First-principles data

Crystal	Space group	Case	Theory	Work function φ [eV]
intermetallic Fe3Ni (11-20)	R-3m, rhombohedral	terminated by 2 Fe over FeNi	DFT (r2SCAN)	4.79